{"formula": "zinc-blende SiGe", "sg": "F-43m, No. 216", "case": "Mn_{i} diffusion, an ordered alloy, path: the lowest for long-range travel, charge +1", "xc": "GGA-PBEsol", "remark": "not checked against measurements", "migration energy barrier [eV]": 0.54, "migration volume (positive if pressure raises the barrier) [Å3]": 6.6, "lowest slope of migration energy vs. tensile biaxial strain in the (001) plane among hop orientations [meV/%]": -65, "rate of change of the diffusion barrier with equibiaxial tensile strain in the (001) plane, highest value over orientations [meV/%]": -30, "minimum strain derivative of the migration barrier over orientations, uniaxial stress along [110] (tensile strain positive) [meV/%]": -46, "highest change in migration barrier per unit tensile strain over all orientations, uniaxial stress along [110] [meV/%]": -13}
{"formula": "vacant Al site on the Al/Ni-terminated (110) facet of NiAl (structure type CsCl)", "case": "ideal, unreconstructed surface", "xc": "GGA-PBEsol", "remark": "the same calculation in r2SCAN missed its lab check on pure metals' adatoms", "E_m∥, migration barrier in the [001] direction [eV]": 1.11, "diffusion activation energy parallel to [001], including the defect formation energy, for the stoichiometric crystal at 300 °C [eV]": 2.82, "migration barrier across [001] [eV]": 1.78, "diffusion activation energy Q = E_f + E_m across [001], stoichiometric crystal at 300 °C [eV]": 3.48}